| crystal | symmetry | system | method | mean nearest-neighbour (NN) spacing [Å] | film thickness (nucleus to nucleus) [Å] | shortest interatomic distance [Å] |
|---|---|---|---|---|---|---|
| MgTiAgTl | F-43m | (110) surface, 7.2 Å film | PBE | 2.853 | 5.747 | 2.767 |